Calculations on MnBaAs [No. 129] (fixed BaMnP cell) with DFT (PBEsol) yield a mean nearest-neighbor separation of 2.632 Å and a mean bond length between the As site and its 4 nearest neighbours of 2.380 Å.

Calculations on C$_6$H$_8$N$_2$O$_4$S [No. 11] with rVV10 yield a ΔE$_f$ of -0.52 eV atom⁻¹.

Calculations on Zn$_7$Se$_5$Te$_2$ [No. 160] with MACE-MPA-0 (machine-learned potential) yield a ΔE$_f$ of -0.64 eV atom⁻¹.

Calculations on CoFeCrYC [No. 47] (biaxially strained by -4.5% in the (001) plane, cell otherwise fixed) with HISS yield a theoretical E$_g$ of 0.00 eV.